Calculated properties

GaAs, Zn atom occupying a Ga lattice site, charge -1, no free-carrier scattering, 1e20 defects/cm³ by HSE06 (partly with r²SCAN force constants) + T-matrix and Boltzmann transport (remark: the same calculation in r2SCAN missed its lab check on dopants that give free carriers; the defect's scattering is probably a little low; the change in the bonds probably reaches beyond the atoms calculated) -> average rate of phonon scattering by defects at 0.5 THz from bond-stiffness changes alone 0.0037 ns⁻¹, average rate of phonon scattering by defects at 1 THz from bond-stiffness changes alone 0.070 ns⁻¹, average rate of phonon scattering by defects at 1.5 THz from bond-stiffness changes alone 0.66 ns⁻¹, average rate of phonon scattering by defects at 2 THz from bond-stiffness changes alone 8.2 ns⁻¹, average rate of phonon scattering by defects at 3 THz from bond-stiffness changes alone 14 ns⁻¹, average rate of phonon scattering by defects at 4 THz from bond-stiffness changes alone 0.78 ns⁻¹
3C-SiC (F-43m), Cl on C's site, charge +3, no free-carrier scattering, 1e20 defects/cm³ by HSE06 (partly with r²SCAN force constants) + T-matrix and Boltzmann transport (remark: the same calculation in r2SCAN missed its lab check on dopants that give free carriers; the defect's scattering is probably a little low; from a small supercell, whose images affect the defect strongly) -> average rate of phonon scattering by defects at 2 THz from bond-stiffness changes alone 0.12 ns⁻¹, average rate of phonon scattering by defects at 3 THz from bond-stiffness changes alone 0.68 ns⁻¹, average rate of phonon scattering by defects at 4 THz from bond-stiffness changes alone 2.7 ns⁻¹, average rate of phonon scattering by defects at 6 THz from bond-stiffness changes alone 32 ns⁻¹, average rate of phonon scattering by defects at 8 THz from bond-stiffness changes alone 160 ns⁻¹, average rate of phonon scattering by defects at 12 THz from bond-stiffness changes alone 91 ns⁻¹
AlN, O interstitial, neutral, 1e20 defects/cm³ by HSE06 (partly with r²SCAN force constants) + T-matrix and Boltzmann transport (remark: the same calculation in r2SCAN missed its lab check) -> average rate of phonon scattering by defects at 2 THz from bond-stiffness changes alone 0.43 ns⁻¹, average rate of phonon scattering by defects at 3 THz from bond-stiffness changes alone 2.4 ns⁻¹, average rate of phonon scattering by defects at 4 THz from bond-stiffness changes alone 8.6 ns⁻¹, average rate of phonon scattering by defects at 6 THz from bond-stiffness changes alone 76 ns⁻¹, average rate of phonon scattering by defects at 8 THz from bond-stiffness changes alone 80 ns⁻¹, average rate of phonon scattering by defects at 12 THz from bond-stiffness changes alone 48 ns⁻¹
zinc-blende GeSi (F-43m), interstitial F, ordered model, charge -1, no free-carrier scattering, 1e20 defects/cm³ by r²SCAN + T-matrix and Boltzmann transport (remark: this method missed its lab check on dopants that give free carriers; the real, disordered material conducts heat much less well) -> average rate of phonon scattering by defects at 0.5 THz from bond-stiffness changes alone 0.0034 ns⁻¹, average rate of phonon scattering by defects at 1 THz from bond-stiffness changes alone 0.060 ns⁻¹, average rate of phonon scattering by defects at 1.5 THz from bond-stiffness changes alone 0.36 ns⁻¹, average rate of phonon scattering by defects at 2 THz from bond-stiffness changes alone 1.7 ns⁻¹, average rate of phonon scattering by defects at 3 THz from bond-stiffness changes alone 25 ns⁻¹, average rate of phonon scattering by defects at 4 THz from bond-stiffness changes alone 17 ns⁻¹